First-principles data

silver titanate (No. 2)
functional: r2SCAN+U
energy of formation: -1.7 eV per atom

Zn2SbAs (No. 19), temperature: 300
functional: Boltzmann equation in r2SCAN+rVV10
mean lattice thermal conductivity at 300 K by the Boltzmann equation in r2SCAN: 2.15 W/(m K)
lattice thermal conductivity in its worst direction at 300 K by the Boltzmann equation in r2SCAN: 1.95 W/(m K)
ratio of the best direction's lattice thermal conductivity to the worst's at 300 K by the Boltzmann equation in r2SCAN: 1.18
mean width of the phonons, as a share of their frequency, at 300 K by the Boltzmann equation in r2SCAN: 4.20 %
share of the lattice thermal conductivity that is tunnelling between modes at 300 K by the Boltzmann equation in r2SCAN: 9.00 %